First-principles data

Compound  Symmetry  System  Method  Density of electronic states g(E) within roughly 0.4 eV on either side of the Fermi level [states/eV per atom]
V12Cr2SiGe  Fm-3  -  vdW-DF2  1.107
B5AlP5As  #156  ε_[11-20] = -1.5%, uniaxial  vdW-DF-cx  0.111